| crystal | case | theory | remark | result |
|---|---|---|---|---|
| additional H atom in a-Ti42C17N41 | single supercell, most stable site, C/C/Ti neighbours at 1.10/2.15/2.34 Å, ZPE-uncorrected | PBEsol on rescaled r2SCAN geometries | not checked against measurements; a learned potential made the glass | lowest site solution energy per atom referenced to gaseous H2 -0.76 eV |
| additional N atom in a-Ir45Ta55 | one cell, lowest-energy site, Ta neighbor distances 2.08, 2.12, 2.18, 2.23, 2.31, 2.48 Å, no zero-point correction | RPBE on rescaled r2SCAN geometries | not checked against measurements; a learned potential made the glass | lowest site solution energy per atom referenced to gaseous N2 -2.12 eV |
| an extra N atom in amorphous Ru37Ta37N26 | in one cell, at the most stable site, with nearby atoms Ta 2.05, Ta 2.05, Ta 2.09, Ru 2.17 Å away, without zero-point energy | r2SCAN | not checked against measurements; a learned potential made the glass | lowest site solution energy per atom referenced to gaseous N2 -1.32 eV |
| additional O atom in a-VN | begun with parallel moments, in one cell, at the most stable site, with nearby atoms V 1.96, V 1.98, V 2.01, V 2.10 Å away, without zero-point energy | RPBE on rescaled PBEsol geometries | not checked against measurements; a most stable site has a host atom moved to another place, and a lower one may have been missed; a learned potential made the glass | solution energy per atom at the most stable site relative to triplet O2 gas -2.85 eV |
| additional C atom in a-W2N | mean of the supercells, without zero-point correction | r2SCAN | not checked against measurements; the glass itself settled at a site, which makes this unsure; a most stable site has a host atom moved to another place, and a lower one may have been missed; a learned potential made the glass | solution energy at the most stable site per atom, relative to diamond -0.96 eV |
| additional C atom in a-TaN | one cell, lowest-energy site, Ta neighbor distances 2.09, 2.16, 2.20, 2.22, 2.31, 2.40 Å, no zero-point correction | PBEsol on rescaled r2SCAN geometries | not checked against measurements; a most stable site has a host atom moved to another place, and a lower one may have been missed; a learned potential made the glass | solution energy at the most stable site per atom, relative to diamond -0.94 eV |
| additional C atom in a-Ru37Ta37N26 | in one cell, at the most stable site, with nearby atoms Ru 2.05, Ru 2.12, Ta 2.13, Ru 2.16, Ta 2.29, Ta 2.29 Å away, without zero-point energy | r2SCAN | not checked against measurements; a learned potential made the glass | solution energy at the most stable site per atom, relative to diamond -0.23 eV |
| an extra N atom in amorphous Mo2C | in one cell, at the most stable site, with nearby atoms Mo 1.98, Mo 2.00, Mo 2.10, Mo 2.11, Mo 2.20 Å away, without zero-point energy | PBEsol on rescaled r2SCAN geometries | not checked against measurements; a learned potential made the glass | lowest site solution energy per atom referenced to gaseous N2 -1.40 eV |
| an extra Ar atom in amorphous WN | in one cell, at the most stable site, with nearby atoms N 2.53, N 2.57, W 2.65, N 2.73, N 2.75, W 2.82, N 2.90, W 3.25 Å away, without zero-point energy | RPBE on rescaled r2SCAN geometries | not checked against measurements; a learned potential made the glass | ΔE_sol,min per atom (Ar gas reference) 4.28 eV |
| additional F atom in a-W64B20N16 | most favorable site in a single supercell, 2.08, 2.18 and 2.30 Å from nearby W atoms, zero-point energy not included | r2SCAN | not checked against measurements; a most stable site has a host atom moved to another place, and a lower one may have been missed; a learned potential made the glass | lowest site solution energy per atom referenced to gaseous F2 -2.14 eV |
| additional H atom in a-Ti47N33O20 | mean of the supercells, without zero-point correction | PBEsol on rescaled r2SCAN geometries | not checked against measurements; a learned potential made the glass | lowest site solution energy per atom referenced to gaseous H2 -0.62 eV |
| additional F atom in a-Ru80P20 | energetically most favourable site in one cell, with ruthenium neighbours 2.17, 2.25, 2.45 and 2.47 Å away, ZPVE omitted | RPBE on rescaled r2SCAN geometries | not checked against measurements; a most stable site has a host atom moved to another place, and a lower one may have been missed; a learned potential made the glass | lowest site solution energy per atom referenced to gaseous F2 -0.39 eV |
| additional S atom in a-TiSi | mean of the supercells, without zero-point correction | r2SCAN | not checked against measurements; a site's energy may be too low, if the glass itself settled; a most stable site has a host atom moved to another place, and a lower one may have been missed; a learned potential made the glass | solution energy per atom at the most stable site relative to triplet S2 gas -2.21 eV |
| additional S atom in a-Ta36Si14N50 | mean of the supercells, without zero-point correction | PBEsol on rescaled r2SCAN geometries | not checked against measurements; a most stable site has a host atom moved to another place, and a lower one may have been missed; a cell of the glass isn't fully settled; a learned potential made the glass | solution energy per atom at the most stable site relative to triplet S2 gas -2.02 eV |
| additional Cl atom in a-Ta75Si25 | mean of the supercells, without zero-point correction | r2SCAN | not checked against measurements; a most stable site has a host atom moved to another place, and a lower one may have been missed; the glass itself settled at a site, which makes this unsure; a learned potential made the glass | lowest site solution energy per atom referenced to gaseous Cl2 0.69 eV |
| additional O atom in a-Ni50Zr50 | one cell, lowest-energy site, Zr neighbor distances 2.25, 2.32, 2.33, 2.33, 2.33, 2.35 Å, no zero-point correction | RPBE on rescaled r2SCAN geometries | not checked against measurements; a site's energy may be too low, if the glass itself settled; a most stable site has a host atom moved to another place, and a lower one may have been missed; a learned potential made the glass | solution energy per atom at the most stable site relative to triplet O2 gas -4.63 eV |
| an extra Cl atom in amorphous Al60Ti40 | in one cell, at the most stable site, with nearby atoms Ti 2.42, Ti 2.45, Ti 2.45, Ti 2.50 Å away, without zero-point energy | PBEsol on rescaled r2SCAN geometries | not checked against measurements; a site's energy may be too low, if the glass itself settled; a most stable site has a host atom moved to another place, and a lower one may have been missed; a learned potential made the glass | lowest site solution energy per atom referenced to gaseous Cl2 -0.81 eV |
| additional F atom in a-TaN | most favorable site in a single supercell, 2.23, 2.31 and 2.33 Å from nearby Ta atoms, zero-point energy not included | RPBE on rescaled r2SCAN geometries | not checked against measurements; a most stable site has a host atom moved to another place, and a lower one may have been missed; a learned potential made the glass | lowest site solution energy per atom referenced to gaseous F2 -3.35 eV |
| an extra S atom in amorphous Ru50Ta50 | in one cell, at the most stable site, with nearby atoms Ru 2.33, Ru 2.39, Ta 2.44, Ta 2.46, Ta 2.48, Ru 2.50, Ta 2.76, Ru 2.82 Å away, without zero-point energy | PBEsol on rescaled r2SCAN geometries | not checked against measurements; a learned potential made the glass | solution energy per atom at the most stable site relative to triplet S2 gas -2.36 eV |
| additional Cl atom in a-Ru70Ta30 | mean of the supercells, without zero-point correction | r2SCAN | not checked against measurements; a most stable site has a host atom moved to another place, and a lower one may have been missed; a learned potential made the glass | lowest site solution energy per atom referenced to gaseous Cl2 0.94 eV |
| additional Ar atom in a-MoN | in one cell, at the most stable site, with nearby atoms N 2.45, N 2.64, Mo 2.68, N 2.71, Mo 2.72, N 2.79, Mo 3.03, Mo 3.08, Mo 3.14, Mo 3.35, Mo 3.37, Mo 3.42 Å away, without zero-point energy | r2SCAN | not checked against measurements; a site's energy may be too low, if the glass itself settled; a most stable site has a host atom moved to another place, and a lower one may have been missed; a learned potential made the glass | ΔE_sol,min per atom (Ar gas reference) 4.22 eV |
| additional N atom in a-Ru80P20 | energetically most favourable site in one cell, with ruthenium neighbours 1.94, 1.97, 2.00 and 2.02 Å away, ZPVE omitted | r2SCAN | not checked against measurements; a learned potential made the glass | lowest site solution energy per atom referenced to gaseous N2 0.35 eV |